CaThSi₂O₇ (C2) by r²SCAN → EFG Vzz (Ca) 2.93 ×10²¹ V/m², EFG asymmetry parameter η at the Ca site 0.51, Ca quadrupolar coupling magnitude 2.89 MHz, frequency of the uppermost Ca NQR line 0.602 MHz, EFG Vzz (Th) 49.7 ×10²¹ V/m², EFG asymmetry parameter η at the Th site 0.63
CsHgAsS3 (P21/c) by r2SCAN+rVV10 → EFG Vzz (Cs) -3.42 ×10²¹ V/m², EFG asymmetry parameter η at the Cs site 0.85, Cs quadrupolar coupling magnitude 0.284 MHz, frequency of the uppermost Cs NQR line 0.056 MHz, EFG Vzz (As) -19.6 ×10²¹ V/m², EFG asymmetry parameter η at the As site 0.32
Ca₂NiH₄ (C2/c) by r²SCAN → EFG Vzz (Ni) -0.96 ×10²¹ V/m², EFG asymmetry parameter η at the Ni site 0.75, Ni quadrupolar coupling magnitude 3.76 MHz, frequency of the uppermost Ni NQR line 2.05 MHz
Zr₂Fe₃Ir (R-3m) by r²SCAN → EFG Vzz (Zr) 0.39 ×10²¹ V/m², EFG asymmetry parameter η at the Zr site 0.00, Zr quadrupolar coupling magnitude 1.66 MHz, frequency of the uppermost Zr NQR line 0.499 MHz, EFG Vzz (Fe) -4.06 ×10²¹ V/m², EFG asymmetry parameter η at the Fe site 0.34
Rb2AuAs (Cmcm) by r2SCAN+rVV10 → EFG Vzz (Rb) -2.79 ×10²¹ V/m², EFG asymmetry parameter η at the Rb site 0.67, Rb quadrupolar coupling magnitude 9.01 MHz, frequency of the uppermost Rb NQR line 4.83 MHz, EFG Vzz (As) -10.2 ×10²¹ V/m², EFG asymmetry parameter η at the As site 0.01
BaNb5O13 (Pbcm) by r²SCAN → EFG Vzz (Ba) -18.0 ×10²¹ V/m², EFG asymmetry parameter η at the Ba site 0.94, Ba quadrupolar coupling magnitude 103 MHz, frequency of the uppermost Ba NQR line 58.5 MHz
Ta₃Ru (Immm) by r²SCAN → EFG Vzz (Ru) 7.67 ×10²¹ V/m², EFG asymmetry parameter η at the Ru site 0.24, Ru quadrupolar coupling magnitude 85.3 MHz, frequency of the uppermost Ru NQR line 25.3 MHz
W₂SeS₃ (P-6m2) by r2SCAN+rVV10 → EFG Vzz (Se) -6.78 ×10²¹ V/m², EFG asymmetry parameter η at the Se site 0.00
Ca₂PdSi₂ (P4/mbm) by r²SCAN → EFG Vzz (Ca) -1.96 ×10²¹ V/m², EFG asymmetry parameter η at the Ca site 0.76, Ca quadrupolar coupling magnitude 1.93 MHz, frequency of the uppermost Ca NQR line 0.388 MHz, EFG Vzz (Pd) 3.99 ×10²¹ V/m², EFG asymmetry parameter η at the Pd site 0.00
C₆H₂₀N₃O₈P (P2₁) by r2SCAN+rVV10 → EFG Vzz (P) 4.54 ×10²¹ V/m², EFG asymmetry parameter η at the P site 0.26
YFeF₅ (C2/c) by r2SCAN+U → EFG Vzz (Y) -4.84 ×10²¹ V/m², EFG asymmetry parameter η at the Y site 0.61, EFG Vzz (Fe) 14.8 ×10²¹ V/m², EFG asymmetry parameter η at the Fe site 0.49
Ti3InC2 (P63/mmc) by r²SCAN → EFG Vzz (In) -22.7 ×10²¹ V/m², EFG asymmetry parameter η at the In site 0.00, In quadrupolar coupling magnitude 424 MHz, frequency of the uppermost In NQR line 70.6 MHz, EFG Vzz (C) 0.48 ×10²¹ V/m², EFG asymmetry parameter η at the C site 0.00